{"formula": "cubic RuSi", "sg": "Pm-3m", "case": "hydrogen interstitial (H_i), 1 bar H2 atmosphere, in the absence of compound formation", "xc": "RPBE on rescaled r2SCAN geometries", "remark": "not checked against measurements", "log₁₀ c_eq (dissolved H atoms per host atom, T = 100 °C)": -28.2, "log₁₀ c_eq (dissolved H atoms per host atom, T = 400 °C)": -16.9, "log₁₀ c_eq (dissolved H atoms per host atom, T = 800 °C)": -11.6}
{"formula": "low-density amorphous InGaZnO4 (5.53 g/cm³)", "case": "Ga atom (neighbours O at 1.84, 1.84, 1.89, 1.98 and 2.15 Å; nearest metal Zn at 3.03 Å; 2.56 Å from the defect) at interstitial H (charge +1; as a hydroxyl; nearest metals Zn at 2.4 Å, Ga at 2.6 Å, Ga at 2.6 Å, In at 3.1 Å and Zn at 3.2 Å)", "xc": "LAK on r2SCAN geometries", "remark": "such values missed their lab check; a learned potential made the glass", "⁷¹Ga NMR quadrupolar coupling parameter C_Q [MHz]": -21.2, "η (EFG)": 0.88}
{"formula": "amorphous In-Ga-Zn oxide (In:Ga:Zn = 1:3:6)", "case": "O atom (bonded to 1 Ga and 2 Zn; 3.87 Å from the defect) at interstitial H (charge +1; as a hydroxyl; nearest metals Ga at 2.4 Å, Zn at 2.4 Å, Zn at 2.6 Å, Ga at 3.2 Å and Zn at 3.4 Å)", "xc": "HSE06 on r2SCAN geometries", "remark": "such values missed their lab check; a learned potential made the glass", "¹⁷O quadrupolar coupling constant C_Q [MHz]": 4.23}
{"formula": "H-capped diamond(111) (one H on every first-layer C) with adsorbed NH3", "case": "associative (non-dissociative) adsorption at 1.14 nm⁻²", "xc": "r2SCAN+rVV10", "remark": "not checked against measurements", "adsorbate binding energy E_b (more negative = stronger binding) [eV]": -0.14}
{"formula": "CH3C adsorbed on the Al/Ir termination of IrAl(110)", "xc": "rev-vdW-DF2", "shortest C–Ir bond length between adsorbate and surface [Å]": 1.97, "C–C bond length in the adsorbate [Å]": 1.48, "largest C-H bond length inside the adsorbate [Å]": 1.11}
{"formula": "GaAs (F-43m) with Si on 3.12% of the As sites (6.9×10²⁰ cm⁻³)", "case": "periodic array of neutral dopants, at the undoped r2SCAN lattice, no spin-orbit coupling", "xc": "LAK on r2SCAN geometries", "remark": "not checked against measurements", "E_VBM − E_F [eV]": 0.213, "E_C − E_F [eV]": 1.598}
{"formula": "diamond-cubic Ge", "sg": "Fd-3m", "case": "vacancy of Ge next to interstitial H, net spin 1 μB at charge 0 and 0 μB at charge -1", "xc": "HSE", "remark": "the spin is unsure; other motions may carry the capture; such barriers missed their lab check, and real ones can be far lower", "Marcus barrier height for electron trapping at the defect with charge 0 [eV]": 0.53}
{"formula": "2×1-reconstructed Si(001) with unrebonded SB steps, otherwise H-terminated", "case": "reaction Si2H6(g) → SiH3* + SiH3* (dissociative adsorption) at two neighbouring atoms of a step's edge (bare Si and bare Si), lateral cell area of 4.73 nm²", "xc": "HSE06-D3(BJ)//r2SCAN+rVV10", "remark": "r2SCAN+rVV10 missed its lab check on barriers; a spin crossing wasn't calculated; its electronic state is in doubt", "activation energy with respect to the adsorbed reactant [eV]": 0.73, "ΔE_TS with reactants at infinite separation as reference [eV]": 0.11, "ΔE‡_rev [eV]": 2.82, "overall reaction barrier, maximum energy rise from any state to a subsequent state [eV]": 0.73}
{"formula": "amorphous In-Ga-Zn oxide (In:Ga:Zn = 4:2:3)", "case": "Zn atom (bonded to 4 O; 3.79 Å from the defect) at interstitial H (charge -1; as H on metal; nearest metals Zn at 1.6 Å, In at 2.1 Å, In at 2.9 Å, In at 3.0 Å and In at 3.1 Å)", "xc": "r²SCAN", "remark": "not checked against measurements; a learned potential made the glass; usually not the lowest form at this charge; without the cell's charged background, about 0.2 eV higher per unit of positive charge; with the core hole its sign may differ", "initial-state chemical shift of the Zn 1s binding energy from its mean in the defect-free film [eV]": 0.02, "Zn 1s BE shift (initial state only, same atom, defective minus pristine) [eV]": 0.09}
{"formula": "AlCl3 adsorbed on bare hexagonal La2O3(0001)", "case": "associative (non-dissociative) adsorption at 0.83 nm⁻²", "xc": "r2SCAN+rVV10", "remark": "not checked against measurements; counts from the monomer, though the vapour can be largely dimers", "adsorbate binding energy E_b (more negative = stronger binding) [eV]": -3.59}
{"formula": "gaseous RuCpMe⁻", "case": "doublet, anion of: (cyclopentadienyl)(methyl)ruthenium", "xc": "ωB97X-D3(BJ)", "remark": "a ground state's spin is unsure", "Hirshfeld charge q(Ru) [e]": 0.12, "charge on the Cp moiety from Hirshfeld population analysis [e]": -0.68, "total Hirshfeld charge of the methyl group [e]": -0.43, "integrated spin density on the Ru atom (Hirshfeld partitioning)": 0.84, "Hirshfeld spin population ρ_s(Cp)": 0.10, "Hirshfeld spin population on CH₃": 0.06}
{"formula": "amorphous SiO2 with 4.1 OH per nm²", "case": "Si2Cl6 adsorbed, 1.45 nm² cell", "xc": "r2SCAN+rVV10", "remark": "not checked against measurements; one patch of a glass that a learned potential made; the slab has a lower form", "adsorption energy for molecular (undissociated) adsorption, negative if favourable [eV]": -0.77}
{"formula": "interstitial F in a stack of amorphous SiO2 sandwiched between W(110) electrodes, with an excess of 1.8 O per nm²", "case": "N = 8.8×10¹³ cm⁻², 1.6 Å from the electrode's outermost plane at interface 1", "xc": "HSE", "remark": "one site in one model; not checked against measurements", "E_f(E_F,electrode) relative to molecular F2 [eV]": -3.76}
{"formula": "B-substituted wurtzite Al0.67Sc0.33N (8.33% cation-site substitution)", "case": "(0001) epitaxial film, -1% biaxial strain, alloy modeled by one Al28Sc16B4N48 SQS", "xc": "GGA-PBEsol", "remark": "not checked against measurements", "piezoelectrically stiffened longitudinal sound velocity along the c axis [km/s]": 7.89}
{"formula": "Cu2O(100) with bridging OH at an areal density of 5.6/nm², standing in for copper's native oxide", "case": "reaction [C2H3O2]* + Ru(tmm)(CO)3 → [C2H3O2]Ru(tmm)(CO)2* + CO (Ru(tmm)(CO)3 = tricarbonyl(trimethylenemethane)ruthenium) at a full inhibitor layer of acetic acid (bound by AcOH + OH* → C2H3O2* + H2O; 5.6 per nm²), surface cell area 1.43 nm², p = 10 Pa", "xc": "transition-state theory on rev-vdW-DF2//r2SCAN+rVV10", "remark": "not checked against measurements; an unconfirmed saddle; with estimated vibrations", "activation energy for reaction out of the adsorbed state from the Arrhenius equation at 250 °C [eV]": 1.93, "base-10 logarithm of the unimolecular rate constant from the adsorbed state in s⁻¹ at 250 °C": -6.2, "log10 k_r (reverse reaction, k_r in s⁻¹) at 250 °C": 6.8, "log10 of the reactive sticking probability at 250 °C": -21.3}
{"formula": "gaseous GeN", "case": "name: germanium mononitride", "xc": "ωB97M-V//ωB97X-D3(BJ)", "energy of the relaxed cation relative to the cation at the neutral geometry [eV]": -0.34, "energy change on structural relaxation of the anion after vertical electron attachment [eV]": -0.09}
{"formula": "interstitial H in a non-crystalline In-Ga-Zn mixed oxide (In:Ga:Zn = 1:2:1 by moles of metal)", "case": "171-atom cell, configuration 5", "xc": "HISS", "remark": "a learned potential made the glass; not checked against measurements", "(+1/-1) transition level below the conduction band minimum (most stable site for each charge state, hydride only for charge -1) [eV]": -0.02, "+1/-1 transition level depth below the conduction band edge, from the global-minimum site of each charge state [eV]": 0.25}
{"formula": "Σ7 (21-30)[0001] symmetric tilt grain boundary in hcp Ti", "xc": "r²SCAN", "remark": "this method missed its lab check; a lower structure may exist; may depend on the cell's size", "grain boundary energy [J m⁻²]": 0.486, "areal excess volume [Å]": -0.04}
{"formula": "Zr(CH3NCH2)(N(CH3)2) adsorbed on Si-terminated ZrSi2(021) (axes c < a < b)", "xc": "rev-vdW-DF2", "largest Zr-N bond length inside the adsorbate [Å]": 2.24, "largest C-N bond length inside the adsorbate [Å]": 1.47}
{"formula": "gas-phase dissociation GaF3(SMe2) → GaF2(SMe2) + F", "xc": "r2SCAN-D4//ωB97X-D3(BJ)", "remark": "not checked against measurements", "bond dissociation energy D_0 [eV]": 5.43}
{"formula": "the gas-phase reaction InH2(OSiMe3) → InH + SiMe3(OH)", "xc": "ωB97M(2)//PBE0-D3(BJ)", "remark": "not checked against measurements", "Δ‡H at 298 K (one step) [kJ mol⁻¹]": 190.1}
{"formula": "fluorinated monoclinic ZrO2(-111), with 18.0 F per nm²", "case": "ligand transfer F* + GaCl3 → Cl* + GaFCl2, which hands Cl to a top Zr atom (originally bonded to 5 F and 3 O), 1.33 nm² cell", "xc": "r2SCAN+rVV10", "remark": "not checked against measurements; other bonds change too; the starting site has a lower form; the surface is metastable, as it has a lower form", "energy change of reaction, separated reactants to products after desorption [eV]": 0.75, "reaction energy from the separated reactants to the adsorbed products, before desorption [eV]": -0.61, "energy to desorb the gaseous product [eV]": 1.36}
{"formula": "*CFO → *CO + *F over Rh(211)", "xc": "rev-vdW-DF2", "remark": "not checked against measurements", "energy change of the surface reaction, each species adsorbed on its own [eV]": -1.15}
{"formula": "hydroxylated (-111) surface of monoclinic HfO2 with 2.3 terminal OH/nm² and 2.3 bridging OH/nm²", "case": "band of the Hf-O stretch of O bonded to Hf and Si (mixed with the skeletal bend at Si bonded to three C and O; one mode per cell) at the reacting site after the step O-H* + SiMe3Cl → O-SiMe3* + HCl, A_cell = 1.3 nm²", "xc": "GGA-PBEsol", "remark": "not checked against measurements; the product may have lower forms; less sure, as it couples to atoms that were held", "IR intensity per cell with the field normal to the surface [km/mol]": 8.3}
{"formula": "amorphous In-Ga-Zn oxide (In:Ga:Zn = 2:1:1)", "case": "In atom (bonded to 6 O; 3.96 Å from the defect) at interstitial H (charge -1; as H on metal; nearest metals In at 1.9 Å, In at 2.0 Å, Ga at 3.2 Å, Ga at 3.3 Å and In at 3.3 Å)", "xc": "r²SCAN", "remark": "such values missed their lab check, which had only other elements; a learned potential made the glass; usually not the lowest form at this charge", "C_Q(¹¹⁵In) [MHz]": -191, "η (EFG)": 0.59}
{"formula": "surface-fluorinated β-Ga2O3(010), 11.6 F nm⁻²", "case": "ligand transfer F* + SiCl4 → Cl* + SiFCl3, which hands Cl to a top Ga atom (originally bonded to 3 F and 2 O), A = 1.37 nm² per surface cell", "xc": "r2SCAN+rVV10", "remark": "the ligand ends on another atom; the surface is metastable, as it has a lower form", "ZPE(separated products) − ZPE(separated reactants) [eV]": 0.01}
{"formula": "reaction Ru(Me-amd)2(CO)* → Ru(Me-amd)2* + CO* on Ru(10-15)", "case": "Me-amd: N,N'-dimethylacetamidinate", "xc": "r2SCAN+rVV10//rev-vdW-DF2", "remark": "the same calculation in rev-vdW-DF2 missed its lab check; an earlier saddle may be higher", "forward barrier E_a,fwd, referenced to the adsorbed reactant [eV]": 0.03}
{"formula": "gas-phase dissociative ionization e⁻ + SiMe(SiH3) → SiMe⁺ + SiH3 + 2 e⁻", "xc": "ωB97M-V//ωB97X-D3(BJ)", "remark": "not checked against measurements", "thermodynamic threshold (T = 0 K) [eV]": 9.42}
{"formula": "adlayer of MoCp on Si-terminated Mo3Si(110)", "case": "lateral cell area: 2.03 nm²", "xc": "RPBE//rev-vdW-DF2", "remark": "not checked against measurements", "average formation energy per adsorbate at a coverage of 3.9 nm⁻², relative to bulk Mo and gas-phase CH4 and H2 [eV]": 6.61}
{"formula": "vitreous Al2O3", "case": "reaction Al-O + HBr → Al-Br + H-O of one molecule with one Al-O bond, at a typical 1.74 Å bond making Al–O–Al angles of 114° and 116°, target Al bonded to 4 O, leaving O to 3 Al", "xc": "r2SCAN on r2SCAN+rVV10 geometries", "remark": "barely checked against measurements; a learned potential made the glass; other bonds change too; probably about 0.2 eV too low, to judge by coupled cluster on molecules; the search is unsure in glasses with a metal; the highest of 2 saddles; includes the molecule's move from another atom, where it may react more easily; the attacked bond doesn't fully break; a higher saddle may lie on the way; the search may have missed a lower form", "barrier height from the molecule's lowest-energy configuration adjacent to the bond [eV]": 1.12}
{"formula": "clean copper (111) surface", "case": "reaction [C4H9S]* + Ta(NMe2)5 → NMe2* + [C4H9S]Ta(NMe2)4 (Ta(NMe2)5 = pentakis(dimethylamido)tantalum) at a full inhibitor layer of butanethiol (bound by BuSH → C4H9S* + ½ H2; 6.1 per nm²), slab cell with a surface area of 1.48 nm²", "xc": "optB88-vdW//r2SCAN+rVV10", "remark": "not checked against measurements; a surface atom is drawn up, over an unknown barrier; an inhibitor lifts off the surface, over an unknown barrier; includes a rearrangement of the surface; the top may be a constrained point on the way into the layer", "ΔE‡ relative to the separated reactants [eV]": 1.98}
{"formula": "Mg segregant at the Σ11 (113)[1-10] STGB in fcc Ir", "case": "1 solute atom per 0.86 nm²", "xc": "r²SCAN", "remark": "not checked against measurements", "solute segregation energy at the fracture surface, lowest-energy site of both surfaces, relative to a substitutional site in bulk Ir (negative means attraction to the surface) [eV]": -1.34}